Computed values

formula	symmetry	case	functional	remark	result
o-HfO₂	Pca2₁	hafnium–oxygen divacancy (v_Hf–v_O), charge -1, spin 1/2, on the O site with 3 Hf at a mean 2.10 Å, about C1 symmetry, nucleus: Hf with 7 O at 2.03 to 2.25 Å, 2.08 Å from the atom with the most spin	DD-PBE0 on HSE06 geometries	this charge is never the stable one; the electron may be partly the host's own	Voronoi atomic spin population ρ -0.013 electrons
elementary step SiH₂F₂* + * → SiHF₂* + H* on Ru(0001)	-	-	harmonic transition-state theory on optB88-vdW//rev-vdW-DF2	the same calculation in rev-vdW-DF2 missed its lab check on barriers; it probably has a faster way to split; no saddle was found on the path; a reactant or product has no intact minimum	log10 of the backward rate constant in site⁻¹ s⁻¹ at 300 °C and unit coverages -4.2
2H-MoSe2 (P63/mmc) with Ta on 3.12% of the Mo sites (5.0×10²⁰ cm⁻³)	-	bulk layered crystal, periodic array of neutral dopants, at the undoped r2SCAN+rVV10 lattice, no spin-orbit coupling	r2SCAN on r2SCAN+rVV10 geometries	the same calculation in HSE06 missed its lab check; the sampled k-points may miss some valleys	hole optical effective mass (undoped host, same hole concentration, jellium background) 1.00 m0; unscreened plasma energy of the undoped host at the same hole concentration with a jellium background 0.834 eV
amorphous SiO2 with 4.1 OH per nm²	-	reaction O-H* + Ru(chd)(CO)3 → O-Ru(CO)3(chd·H)* (Ru(chd)(CO)3 = tricarbonyl(1,3-cyclohexadiene)ruthenium) at a full inhibitor layer of bis(dimethylamino)dimethylsilane (bound by SiMe2(NMe2)2 + H* → SiC4H12N* + C2H7N; 2.1 per nm²), less one molecule per cell,, 1.45 nm² cell	optB88-vdW//r2SCAN+rVV10	not checked against measurements; one patch of a glass that a learned potential made; the reference layer relaxed to a lower form; the slab has a lower form	ΔE, separated reactants → adsorbed products -0.42 eV